Simulation summary

We ran PET-OMat-S+D3(BJ) (machine-learned potential) on monoclinic HfSn₂SSe₅ [#8] (remark: without LO-TO splitting) and found that its highest Γ-point phonon frequency is 282 cm⁻¹. When a (100)-oriented tetragonal TaVN surface [#129] (7.7 Å film) is calculated with PBE, the average distance from each atom to its closest neighbor is 2.069 angstrom, the separation of the film's two opposite outermost atomic planes is 6.211 angstrom and the smallest interatomic separation is 1.953 angstrom. We ran LDA on a (010)-oriented monoclinic LaYO₃ surface [#11] (3.8 Å film) and found that its ionization energy is 4.95 eV. We ran RPBE on Ga2NP [P3m1] and found that its near-Fermi-level density of states (DOS, window half-width ≈ 0.2 eV) is 0.075 states/eV per atom. When a (010)-oriented monoclinic Al₃PAsSb surface [#8] (8.2 Å film) is calculated with r2SCAN, the ionization energy is 5.58 eV. When tetragonal ZrSn₂GeO₈ [#82] is calculated with LDA (remark: doubtful: the cell and its end members may not have kept one structure), the energy relative to the composition-weighted average of Zr₃GeO₈ and Sn₃GeO₈ in their I-42m forms is 8.705 meV per atom. When a neutral vacant tungsten site (VW) in trigonal W₂MoCrN₄ [#164] (32-atom cell) is calculated with r2SCAN (remark: doubtful), the maximum local spin moment is 2.288 μ_B. We ran HSE06@PBE on trigonal B₆N₃AsP₂ [#157] (remark: doubtful: the step to a band edge, which was taken from another method's bands, may not hold here) and found that its theoretical energy gap is 0.44 eV. We ran PET-OMat-S (machine-learned potential) on a phosphorus atom occupying a carbon lattice site (PC) (next to 3 Mo and 1 Si) in hexagonal MoSiC₂ [#186] (1 in 16) and found that its energy of substitution is -0.86 eV. We ran r2SCAN on monoclinic ordered Ta₁.₅Nb₁.₅CN₂ [#8] and found that its theoretical energy gap is 0.00 eV. We ran PBEsol on triclinic Ge₆Se₇S₅ [#1] and found that its conduction-band effective mass is 1.06 m_e. When rhombohedral ordered Mg₀.₅Zn₀.₅SnO₃ [#146] is calculated with r2SCAN, the theoretical energy gap is 2.40 eV. When a neutral vacant selenium site (VSe) (next to 2 Hf and 1 Ta) in a sheet of HfZrTaSe₆ (27-atom cell) is calculated with PBEsol, the near-Fermi-level density of states (DOS, window half-width ≈ 0.4 eV) is 0.434 states/eV per atom. When a (100)-oriented monoclinic SiC surface [#12] (19.9 Å film) is calculated with r2SCAN, the electron affinity χ is 3.47 eV. Experiment gives SiC (4H, P63mc) an electron affinity of 3.8 eV (approximate value). We ran PET-OMAD-S (machine-learned potential) on chalcopyrite AgAlTe₂ and found that its single-crystal elastic constant C44 is 22.30 GPa, its Poisson's ratio νH in the Hill approximation is 0.346, its polycrystalline longitudinal sound velocity is 3.582 km s⁻¹, its transverse elastic wave velocity in the polycrystal is 1.739 km s⁻¹ and its Debye temperature ΘD from the average sound velocity is 187.2 K. When a 2D form of HfSnSe₄ is calculated with PBEsol, the lattice constant a is 3.729 angstrom, the lattice parameter b is 6.614 angstrom, the average distance from each atom to its closest neighbor is 2.674 angstrom, the z_max − z_min of the atomic positions is 3.171 angstrom and the mean bond length at the Se site for 3-fold coordination is 2.693 angstrom.